Computed values

We ran HSE06 on Y$_{2}$LuScS$_{6}$ in C2/m (remark: doubtful: it includes the strain energy of another functional's geometry) and found that its enthalpy of mixing ΔH$_{mix}$ from the Cmcm end members YLuS$_{3}$ and YScS$_{3}$ is -1.353 meV/atom.